Calculated properties

single Au adatom at an A step (with a square microfacet) of Rh(111)
functional: transition-state theory on PBEsol
remark: the same calculation in r2SCAN+rVV10 missed its lab check on barriers; only a scale, as the barrier is under 3 kT
adatom jump rate per path on the terrace at 400 °C: 1.1e+11 s⁻¹

inward diffusion of P at the Pd(111) surface, 1.7 P atoms/nm², from its most stable site on the surface to that up to 2.15 Å deep
functional: BEEF-vdW on rescaled rev-vdW-DF2 geometries
remark: not checked against measurements
overall activation energy (no ZPE): 0.88 eV

a-SiO$_2$ (4.1 OH/nm²), reaction (O)2Sn(NMe2)2* + H2O → (O)2Sn(NMe2)(OH)* + HNMe2 (co-reactant's ligand exchange; following O-H* + Sn(NMe2)4 → O-Sn(NMe2)3* + HNMe2 and then O-H* + O-Sn(NMe2)3* → (O)2Sn(NMe2)2* + HNMe2; the grafted Sn is bonded to two O of the surface), slab area 1.45 nm² per cell
functional: HSE06-D3(BJ)//r²SCAN+rVV10 with a CCSD(T) cluster correction
remark: not checked against measurements; one patch of a glass that a learned potential made
adsorption energy E$_{ads}$ of the reactant (negative = exothermic): -0.68 eV
E(separated products) − E(separated reactants): 0.04 eV
energy change on going from infinitely separated reactants to surface-bound products, before any desorb: -1.49 eV
ΔE for desorption of the volatile product: 1.53 eV

YAl$_3$N$_4$ (space group Cm), Al-site Pt, chemically ordered alloy, 2a site, 4 N neighbors, mean bond length 1.95 Å
functional: r2SCAN
remark: the spin is unsure
number of unpaired electrons in the +3 charge state: 0.0
number of unpaired electrons in the +2 charge state: 1
number of unpaired electrons in the 0 charge state: 1
number of unpaired electrons in the -1 charge state: 0.0
number of unpaired electrons in the -2 charge state: 1
number of unpaired electrons in the -3 charge state: 0.0

amorphous indium-gallium oxide (3:1 In:Ga), O atom (bonded to 2 In and 1 Ga; 3.75 Å from the defect) at interstitial H (charge -1; as a hydroxyl; nearest metals In at 2.5 Å, In at 2.6 Å, In at 2.8 Å, In at 3.0 Å and In at 3.3 Å)
functional: HSE06 on r²SCAN geometries
remark: such values missed their lab check; a learned potential made the glass; it may ionize in a larger cell; metals trap two of the electrons, and in HSE06 such forms are almost never as stable as charge +1
nuclear quadrupole coupling constant C_Q of ¹⁷O: 4.18 MHz

clean InN(000-1)-(2×2) with In adatoms, reaction GaCH3(g) → GaCH3* (adsorption of a growth species), periodic surface cell, 1.30 nm²
functional: r²SCAN+rVV10
remark: not checked against measurements; a bond of the slab itself opens
adsorbate binding energy E$_b$ (negative if bound): -4.14 eV

MoO$_2$I$_2$* dissociation to MoOI$_2$* + O* on Zn/Mo(110) with 14.3 Zn atoms/nm², cell cross-section 1.12 nm^2
functional: optB88-vdW//rev-vdW-DF2
remark: the same calculation in rev-vdW-DF2 missed its lab check on clean surfaces' barriers; an adsorbed state may be short-lived; it may split as it lands; DFT didn't follow the whole path
reaction barrier measured from the adsorbed reactant: 1.19 eV

amorphous indium-zinc oxide (1:3 In:Zn), O atom (bonded to 2 In and 2 Zn; 2.76 Å from the defect) at an O vacancy holding two H (charge +2; as one H on metal and a hydroxyl; the missing O was bonded to 1 In and 3 Zn; nearest metals In at 1.9 Å, Zn at 2.2 Å, Zn at 2.2 Å, Zn at 2.3 Å and In at 3.3 Å)
functional: HSE06 on r²SCAN geometries
remark: such values missed their lab check; a learned potential made the glass
nuclear quadrupole coupling constant C_Q of ¹⁷O: -2.56 MHz

a 6-atom Bi cluster on monolayer MoTe2, lowest flat-lying form
functional: r²SCAN+rVV10
remark: the flat form isn't level
minimum Bi–Bi distance within the cluster: 2.86 Å
shortest bond length to surface Te: 3.61 Å
q$_B$(cluster): 0.14 e
net Hirshfeld spin moment of the cluster: 0.3 Bohr magnetons
cluster–support adhesion energy, E$_{adh}$ (gas-phase cluster fixed in the adsorbed geometry as reference, positive for binding): 1.25 eV

zinc-blende CdTe (space group F-43m), Ge on Cd's site, net spin 0 μB at charge +2 and 1 μB at charge +1
functional: r2SCAN
remark: this method missed its lab check
trap level E$_t$ − E$_v$ (+2/+1): 0.23 eV
trap depth E$_c$ − E$_t$ (+2/+1): 0.94 eV

indium(III) phosphide, Si-N pair (Si$_{In}$–N$_{P}$), trigonal C_3v center, charge q = +1
functional: HSE06 at r²SCAN's lattice
N-Si bond distance at the defect in the 64-site cell with one k-point: 1.792 Å

O penetration TS at NiSi(010) (Ni/Si-terminated), axes b < a < c, the most weakly bound atom of an adsorbed layer of 10.4 O atoms/nm² (6 per cell), with the others left on the surface, between its most stable site on the surface and that up to 2.15 Å deep
functional: rev-vdW-DF2
remark: a whole plane shifted sideways, so it may depend on the slab's size
h_O above the clean-surface top atomic plane: -0.41 Å
O–Si nearest-neighbour distance: 1.71 Å
O–Ni nearest-neighbour distance: 2.02 Å
r(O···O) to the closest other O in the layer: 2.46 Å
net charge on oxygen (Bader partitioning): -1.53 e

the reaction Ru(C2H5)Cp(CO)2* → RuCp(CO)2* + C2H5* on Ru(10-15) precovered with 1.8 (Cp) per nm², 1.69 nm² cell
functional: optB88-vdW//rev-vdW-DF2
remark: the same calculation in rev-vdW-DF2 missed its lab check on clean surfaces' barriers; the barrier may be far too high, as the path may not begin at the reactant's lowest pose
reaction barrier measured from the adsorbed reactant: 1.11 eV
transition-state energy referenced to the vapour-phase reactant: -2.09 eV

In$_2$O$_3$ with an amorphous structure, O atom (bonded to 4 In; 3.01 Å from the defect) at an O vacancy (charge +2; the missing O was bonded to 4 In; nearest metals In at 2.4 Å, In at 2.4 Å, In at 2.4 Å, In at 2.5 Å and In at 3.1 Å)
functional: HSE06 on r²SCAN geometries
remark: such values missed their lab check; a learned potential made the glass
nuclear quadrupole coupling constant C_Q of ¹⁷O: 0.62 MHz

non-crystalline In–Ga–Zn oxide with [In]:[Ga]:[Zn] = 2:3:1, Zn atom (bonded to 6 O; to 5 O without the defect; 2.23 Å from the defect) at an O vacancy (charge +2; the missing O was bonded to 1 In, 2 Ga and 1 Zn; nearest metals In at 2.0 Å, Ga at 2.0 Å, Zn at 2.2 Å, Ga at 2.4 Å and Ga at 3.4 Å)
functional: r2SCAN
remark: such values missed their lab check; a learned potential made the glass; includes a lasting rearrangement of the glass; the sign means little, as η is near 1
electric quadrupole interaction constant C_Q(⁶⁷Zn): 11.4 MHz
asymmetry parameter of the nuclear quadrupole interaction: 0.98

Si vacancy near the interface in a Hf$_{0.5}$Zr$_{0.5}$O$_2$/SiO$_2$/Si(001) stack, 7.2 Å from interface 1 into the Si, upper (001) Si face in contact with SiO$_2$, 4×Si bonds at the site, E$_F$ at Si valence-band top, chemical potential from Si
functional: HISS
remark: one site in one model; a nearby site is lower; a lower state of another sort isn't counted; not checked against measurements
formation energy (q = +2): 4.24 eV
formation energy (q = +1): 4.22 eV
formation energy (q = 0): 4.78 eV